Computed values

crystal  theory  remark  Eth (thermochemical, 0 K) [eV]
gas-phase EI fragmentation PtCl(CO)2 + e⁻ → [Pt(CO)2]⁺ + Cl + 2e⁻  r²SCAN-D4//ωB97X-D3(BJ)  not checked against measurements  11.61